Calculated properties

reaction Ti(N(CH3)2)Cl* → TiCl* + N(CH3)2* on Si/Ti-terminated C54-TiSi2(131) (axes a < b < c) | rev-vdW-DF2 (remark: this method puts whole depositions too far uphill) | reaction energy at infinite separation of the adsorbed species: 1.06 eV
*SiCl2N(C(CH3)(NCH3))(CH3) → *Me-amd + *SiCl2 on CoSi2(110) (Co/Si-term.), Me-amd: N,N'-dimethylacetamidinate | rev-vdW-DF2 (remark: not checked against measurements) | reaction energy at infinite separation of the adsorbed species: 0.00 eV